DFT results

| Compound | Symmetry | Case | Method | Computed energy separation between the highest filled and lowest empty states [eV] |
|---|---|---|---|---|
| CaAuP | P6₃/mmc | arsenic on the phosphorus site (As(P)), 1 out of 8 | DFT (r2SCAN) | 0.000 |
| K₂NaInAs₂ | C2/c | germanium on the arsenic site (Ge(As)), 1 out of 8 | DFT (PBEsol) | 0.181 |